DFT results

- N1 Pb1 Sc1 Ti1 [P6₃mc, #186]: DFT (PBEsol) (remark: doubtful) E − E(P-3m1 order, 0% unlike pairs) 12.60 meV atom⁻¹